Calculated properties

BaCaCdAs2 (Cmc21), (100) surface, 8.8 Å film by DFT (LDA) → E_vac − E_CBM 3.4 eV
Mg₆Pt₂Ag (10-10) surface (P-3m1), 4.0 Å thick film by WC (remark: doubtful) → mean density of states in a window of roughly ±0.2 eV centred on EF 0.374 states/eV per atom
alpha-quartz silicon(IV) oxide (P3₂21), Cd(Si) defect, 1-in-18 replacement by vdW-DF-cx (remark: doubtful: it includes the strain energy of another functional's geometry) → energy of substitution 10.9 eV
Ni₂AuSn₄ (10-11) surface (R-3m), 7.2 Å thick film by hybrid DFT (HSE06) (remark: doubtful: it includes the strain energy of another functional's geometry) → specific surface energy 0.8 J/m²
Cr₂₃C₆ (Fm-3m), Pb(Cr) defect (4-fold site), 1-in-23 replacement by DFT (LDA) → mean density of states in a window of roughly ±0.4 eV centred on EF 0.922 states/eV per atom
ZrWN2 (P-6m2), O substituting for N (next to 2 W and 3 Zr), 1 in 16 by DFT (PBEsol) → mean density of states in a window of roughly ±0.4 eV centred on EF 0.387 states/eV per atom
nine-layer rhombohedral barium ruthenium trioxide, Rb(Ba) defect (site 1 of 2), 11.1% Rb doping by DFT (r2SCAN) → unit-cell edge length a 5.755 Å, lattice parameter c 21.56 Å, average nearest-neighbor distance at the 12-coordinate dopant site 2.940 Å, ΔV/V (per-atom volumes) 0.139 %
InGa₅P₆ (P-4m2), In(P)× defect (site 1 of 3), 24-atom cell, μi = μi(pure element) by hybrid DFT (HSE06) (remark: doubtful: it includes the strain energy of another functional's geometry) → formation energy E_f 3.4 eV
Pd₃InAs (P1) by DFT (PBEsol) → unit-cell edge length a 4.168 Å, lattice constant b 5.590 Å, lattice parameter c 7.540 Å
Sr₃IrC₃P₂N (Pm) by PET-OMat-S (machine-learned potential) → average volume per atom 22 Å^3/atom
Cs2ZnPo2 (C2/c), Ga substituting for Zn, 1 in 6 by DFT (PBEsol) (remark: doubtful: the moment doesn't fit the electron count, so bands are partly filled on this k-mesh) → calculated maximum gap around the Fermi energy 0.992 eV, calculated gap between the highest occupied and lowest unoccupied levels 0.000 eV
Mg5Ta3N8 (R-3m), neutral Mg vacancy (site 1 of 3), 32-atom cell, from the pure elements by PET-OMat-S (machine-learned potential) → formation energy E_f 3.2 eV
Bi₃AsS₆ (Cmc2₁), Se(S) defect (next to 1 As and 3 Bi), 1-in-24 replacement by BLYP (remark: doubtful: it includes the strain energy of another functional's geometry) → energy of substitution -0.2 eV
Ag₂Cu (P3m1), Zn(Ag) defect (site 3 of 6), 1-in-24 replacement by DFT (r2SCAN) → unit-cell edge length a 2.818 Å, lattice parameter c 20.16 Å, average nearest-neighbor distance at the 12-coordinate dopant site 2.848 Å, ΔV/V (per-atom volumes) -0.544 %
Mg₂Y₃In (P-3m1) by DFT (r2SCAN) → ΔEf -0.3 eV per atom
Hf2CBi (P63/mmc), (11-20) surface, 5.1 Å film by DFT (PBEsol) → mean density of states in a window of roughly ±0.2 eV centred on EF 0.628 states/eV per atom
Hf₅S₅Se₃Te₂ (Cm), two-dimensional crystal, 1-layer by DFT (LDA) (remark: doubtful) → E_vac − E_CBM 5.0 eV
Te2Se (R3m) by rev-vdW-DF2 → calculated maximum gap around the Fermi energy 0.425 eV, calculated gap between the highest occupied and lowest unoccupied levels 0.425 eV
LaAg5Zn7 (C2) by SG4 (remark: doubtful: it includes the strain energy of another functional's geometry) → ΔEf -0.1 eV per atom
PtAg (Pmmn), Au substituting for Ag, 1 in 16 by MACE-MPA-0 (machine-learned potential) → energy of substitution 0.1 eV
YFeGe (I4/mmm) by SevenNet-l3i5 (machine-learned potential) → elastic tensor component C44 35.83 GPa, Poisson's ratio (Hill) 0.303, longitudinal wave speed cL in a polycrystal 4.618 km s⁻¹, aggregate shear-wave velocity VS 2.456 km s⁻¹, Debye temperature ΘD from the average sound velocity 312.2 K
rhombohedral BiAlO3 (R3c), Ta substituting for Al, 1 in 8 by r2SCAN+rVV10+SOC → energy of substitution 2.1 eV
FrCuO₂ (100) surface (Cmcm), 5.5 Å thick film by DFT (PBEsol) → calculated Eg (direct) 1.225 eV
Ta2CrFe3 (R-3m) by DFT (r2SCAN) → magnetic moment 1.2 μ_B/atom